DFT results

Compound, Symmetry, Case, Functional, Remark, Excess energy over the bulk crystal (0 K) [eV/atom], Excess energy per nominal surface area (0 K) [J/m²]
OsSi, Pm3̄m, "suspended (110)-oriented film, 2.29 nm in thickness,, 11-layer slab", RPBE on rescaled r2SCAN geometries, not checked against measurements, 0.113, 1.59